DFT results

the Ti3Os5Ge2(0001) surface (space group R-3m) was studied in r2SCAN meta-GGA (remark: may be polar), where its surface energy equals 2.88 J/m2.
Within r²SCAN+rVV10, the PbBi2O4(110) surface (space group C2/m) (remark: perhaps lowered by a distortion) is found to have a surface energy of 0.22 J/m2.
the ThTcCoSi2(103) surface (space group I-4m2) (ISPIN = 1) was studied in r2SCAN meta-GGA, where its surface energy equals 1.74 J/m2.
Within r2SCAN meta-GGA, the K3Ca12Bi4Se3Br9(13-41) surface (space group R32) is found to have a surface energy of 0.34 J/m2.
the TaPd3(001) surface (space group Pmmn) was studied in r2SCAN meta-GGA, where its surface energy equals 1.81 J/m2.
the La8PdTa6MoO32(100) surface (space group P1) was studied in r2SCAN meta-GGA, where its surface energy equals 1.06 J/m2.
the CdAl2SiP4(102) surface (space group I-4) was studied in r²SCAN+rVV10, where its surface energy equals 1.02 J/m2.
the TiMnCo(130) surface (space group Cmcm) was studied in r2SCAN meta-GGA, where its surface energy equals 2.38 J/m2.
Within r²SCAN+rVV10, the CaPbGeO4(100) surface (space group Pnma) is found to have a surface energy of 0.49 J/m2.
the AgScSnSe4(011) surface (space group Imma) was studied in r2SCAN meta-GGA, where its surface energy equals 0.40 J/m2.
Within r²SCAN+rVV10, the NaLiSc2Te4(0001) surface (space group R-3m) (remark: may be polar) is found to have a surface energy of 0.84 J/m2.
Within r2SCAN meta-GGA, the (10-12) surface of Sc4InGa (space group P-6m2) is found to have a surface energy of 1.34 J/m2.